DFT results

aqueous oxidation of the Si-Ge bond of SiH2-Ge on an edge of a ten-atom cage cut from silicon and capped with H, as on a (100) face, with Si elsewhere (a cluster model of SiGe) by HO2⁻, 3 extra explicit H2O, [etchant] = 1 M, multistep oxidation pathway; ωB97M-V/SMD//B3LYP-D4 (remark: this method missed its lab check; the change with temperature is unreliable; ωB97M-V's barriers for Ge and SiGe are far above those from measured etch rates); Gibbs free energy barrier at 80 °C (largest rise from the reactants or any preceding minimum) 55.7 kJ/mol; log10(k_Eyring/s⁻¹) per bond at 80 °C with 1 mol/L etchant 4.6
OH⁻-induced Si–O bond scission in Si(CH3)(OH)2–OSiH3 (low-k OSG cluster model) in aqueous solution, 4 additional explicit water molecules, 1 M etchant, associative mechanism; ωB97M-V/SMD//B3LYP-D4 (remark: this method missed its lab check; the change with temperature is unreliable); Gibbs free energy barrier at 80 °C (largest rise from the reactants or any preceding minimum) 64.4 kJ/mol; log10(k_Eyring/s⁻¹) per bond at 80 °C with 1 mol/L etchant 3.3
Si–N bond cleavage by aqueous OH⁻ in the silicon nitride cluster model Si(OH)3-NHSiF3, 3 additional explicit water molecules, 1 M etchant, associative mechanism; ωB97M-V/SMD//B3LYP-D4 (remark: this method missed its lab check; the change with temperature is unreliable; ωB97M-V's Si-N barriers are far below those from measured etch rates); Gibbs free energy barrier at 80 °C (largest rise from the reactants or any preceding minimum) 59.9 kJ/mol; log10(k_Eyring/s⁻¹) per bond at 80 °C with 1 mol/L etchant 4.0
the aqueous oxidation of the Ge-H bond of Ge(GeH3)3-H (a cluster model of germanium) by peracetic acid with HF, 3 further explicit waters, etchant at 1 mol/L, its parts already together, one-step oxidation; ωB97M-V/SMD//B3LYP-D4 (remark: this method missed its lab check; the change with temperature is unreliable; B3LYP-D4 and ωB97M-V disagree, so the saddle may be misplaced; probably too high, as this functional overestimates saddles with a long O-O bond; ωB97M-V's barriers for Ge and SiGe are far above those from measured etch rates); Gibbs free energy barrier at 80 °C (largest rise from the reactants or any preceding minimum) 126.5 kJ/mol; log10 of the reaction rate per bond in 1/s from the Eyring equation at 80 °C with the preassociated etchant complex at 1 M -5.9
wet-etch step in which aqueous HF2⁻ breaks the Ge-Si bond of the SiGe cluster model Ge(SiH3)(OH)F-SiH3, 3 additional explicit water molecules, 1 M etchant, associative mechanism; ωB97M-V/SMD//B3LYP-D4 (remark: this method missed its lab check; the change with temperature is unreliable; ωB97M-V's barriers for Ge and SiGe are far above those from measured etch rates); Gibbs free energy barrier at 80 °C (largest rise from the reactants or any preceding minimum) 153.5 kJ/mol; log10(k_Eyring/s⁻¹) per bond at 80 °C with 1 mol/L etchant -9.8
the aqueous oxidation of the Si-Si bond of SiH2(NH2)-SiH3 (a cluster model of silicon-rich nitride) by H2O2, 3 further explicit waters, etchant at 1 mol/L, multistep oxidation; ωB97M-V/SMD//B3LYP-D4 (remark: this method missed its lab check; the change with temperature is unreliable; probably overstates the barrier, as another protonated group would leave first; probably too high, as this functional overestimates saddles with a long O-O bond); Gibbs free energy barrier at 80 °C (largest rise from the reactants or any preceding minimum) 71.6 kJ/mol; log10(k_Eyring/s⁻¹) per bond at 80 °C with 1 mol/L etchant 2.3
oxidation of the Ge–Ge bond in the germanium cluster model GeH2(OH)–GeH3 by ClO⁻ in aqueous solution, 3 extra explicit H2O, [etchant] = 1 M, multistep oxidation pathway; ωB97M-V/SMD//B3LYP-D4 (remark: this method missed its lab check; the change with temperature is unreliable; only the oxidant's O transfer was searched, and its Cl transfer may be much faster; ωB97M-V's barriers for Ge and SiGe are far above those from measured etch rates); Gibbs free energy barrier at 80 °C (largest rise from the reactants or any preceding minimum) 105.7 kJ/mol; log10(k_Eyring/s⁻¹) per bond at 80 °C with 1 mol/L etchant -2.8
the aqueous cleavage of the Zn-O bond of Zn(OH)(H2O)2-OGa(OH)2(H2O) (a cluster model of an oxide of In, Ga, Zn or Sn, such as IGZO or ITO) by HF, 3 further explicit waters, etchant at 1 mol/L, a path on which the metal first binds the new group; ωB97M-V/SMD//B3LYP-D4 (remark: this method missed its lab check; the change with temperature is unreliable; the metal has fewer neighbors than in many solids, so may react far more easily than its film; the metal may hold too few waters; ωB97M-V's barriers on metals are below measured ones; forms with a further bridge, which can be much lower, were left out); Gibbs free energy barrier at 80 °C (largest rise from the reactants or any preceding minimum) 31.4 kJ/mol; log10(k_Eyring/s⁻¹) per bond at 80 °C with 1 mol/L etchant 8.2